Calculated properties

## gaseous RhCp(CO)(PMe3), name: carbonyl(cyclopentadienyl)(trimethylphosphine)rhodium
G0W0@ωB97X-D3(BJ)//ωB97X-D3(BJ) results
remark: not checked against measurements
binding energy of occupied level 1, counted from the highest, with levels of like energy grouped: 6.6 eV
binding energy of occupied level 2, counted from the highest, with levels of like energy grouped: 7.4 eV
binding energy of occupied level 3, counted from the highest, with levels of like energy grouped: 8.2 eV
binding energy of occupied level 4, counted from the highest, with levels of like energy grouped: 8.7 eV
binding energy of occupied level 5, counted from the highest, with levels of like energy grouped: 9.1 eV
binding energy of occupied level 6, counted from the highest, with levels of like energy grouped: 9.7 eV